[HSE06 on r2SCAN geometries] amorphous InGaZnO4 of low density (4.75 g/cm³), In atom (bonded to 5 O; to 6 O without the defect; 2.57 Å from the defect) at an O vacancy (charge 0; the missing O was bonded to 2 In, 1 Ga and 1 Zn; nearest metals Zn at 1.8 Å, Ga at 1.9 Å, In at 2.6 Å, In at 2.6 Å and Ga at 3.3 Å) (remark: such values missed their lab check, which had only other elements; a learned potential made the glass): quadrupole coupling C_Q of ¹¹⁵In = 264 MHz